orthorhombic lithium titanium ruthenium silicide (LiTi2Ru3Si3) [#38], (011) face by RPBE -> E_ads(N) from RPBE -1.68 eV
cubic Gd4Ru3Pd intermetallic [#229], (110) face by RPBE -> E_ads(N) from RPBE -1.26 eV